{"formula": "hydroxylated m-HfO₂(1̄11) (2.3 terminal OH and 2.3 μ-OH per nm²)", "case": "band of the bend of OH bonded to two Hf (the 3rd highest in wavenumber of 5 such; one mode per cell) at the reacting site before the step O-H* + O-HfCl3* → (O)2HfCl2* + HCl (earlier: HfCl4 binds at O-H and loses Cl as HCl), computational cell 1.3 nm² in area", "xc": "rev-vdW-DF2", "remark": "not checked against measurements", "surface-normal component of the infrared intensity per cell [km/mol]": 64}
{"formula": "fluorinated rutile TiO2(110), with 5.2 terminal F and 5.2 bridging F per nm²", "case": "band of the skeletal bend at Ti bonded to two F and four O (mixed with the symmetric Ti-F stretch of F bonded to two Ti; motion of the slab's own bonds; 3 modes per cell), computational cell 1.1 nm² in area", "xc": "DFT-PBEsol", "remark": "not checked against measurements; one of several forms of this termination; less sure, as it couples to atoms that were held", "surface-normal component of the infrared intensity per cell [km/mol]": 63}